{"compound": "KMgH3(110)/B(11-20) interface, fit 2", "method": "r²SCAN+rVV10 with HSE06 band edges", "valence band offset of KMgH3 with respect to B [eV]": -1.68, "conduction band offset of KMgH3 with respect to B [eV]": -0.122}
{"compound": "P-6m2 NbN(10-10) on Im-3m V(100)", "method": "r²SCAN+rVV10", "interfacial work of separation [J/m²]": 5.25, "shortest nearest-neighbour distance across the interface [Å]": 1.86, "work function difference (NbN minus V) [eV]": 1.59}
{"compound": "Co2Si(101) grown on CuBS2(110)", "method": "r²SCAN+rVV10", "remark": "this method failed a lab check: work of separation", "interfacial work of separation [J/m²]": 1.87}
{"compound": "Cu3NbSe4(110) grown on VFeSb(110)", "method": "r²SCAN+rVV10", "interfacial work of separation [J/m²]": 1.57, "shortest nearest-neighbour distance across the interface [Å]": 2.28, "interfacial dipole [eV]": 1.37}
{"compound": "1L-PbI2 supported on Rh(100)", "method": "r²SCAN+rVV10 with HSE06 band edges", "remark": "the sheet didn't stay whole; this method failed a lab check: a barrier's change between two contacts, against spectra", "hole barrier height [eV]": 1.29}
{"compound": "R3m InGaZnO4(11-20) on P42/mnm MgSb2O6(101)", "method": "r²SCAN+rVV10 with HSE06 band edges", "valence band offset of InGaZnO4 with respect to MgSb2O6 [eV]": 0.821, "conduction band offset of InGaZnO4 with respect to MgSb2O6 [eV]": 0.535}
{"compound": "ScNiSb(110)/AlSb(110) interface", "method": "r²SCAN+rVV10 with HSE06 band edges", "valence band offset of ScNiSb with respect to AlSb [eV]": 0.871, "conduction band offset of ScNiSb with respect to AlSb [eV]": -0.323}
{"compound": "monolayer PtTeS stacked on monolayer PtTeSe", "method": "r²SCAN+rVV10", "interface binding energy [meV/Å²]": 15.6, "interlayer distance [Å]": 3.20, "interfacial dipole [eV]": 0.201}
{"compound": "P6/mmm YCu5(10-10) on I-42m Ag2BaGeS4(110)", "method": "r²SCAN+rVV10", "remark": "this method failed a lab check: work of separation", "interfacial work of separation [J/m²]": 1.75}
{"compound": "Ta3N5(110) grown on CaWO4(001)", "method": "r²SCAN+rVV10", "interfacial work of separation [J/m²]": 0.949, "shortest nearest-neighbour distance across the interface [Å]": 2.03, "interfacial dipole [eV]": 0.336}
{"compound": "Cu(111) grown on NaMgAs(001)", "method": "r²SCAN+rVV10", "shortest nearest-neighbour distance across the interface [Å]": 2.55, "interfacial dipole [eV]": 2.87}
{"compound": "In2Se3-tet on PtTe2", "method": "r²SCAN+rVV10 with HSE06 band edges", "remark": "this method failed a lab check: barrier for holes", "valence band offset of PtTe2 with respect to In2Se3-tet [eV]": 0.895}